Calculated properties

B_Si close to the SiO2–Si(001) interface, 0.6 Å into the Si from interface 1; HISS (remark: one site in one model; the same calculation in HSE06 missed its lab check); Fermi energy relative to the Si VBM at which charge states 0 and -1 are equally stable 0.98 eV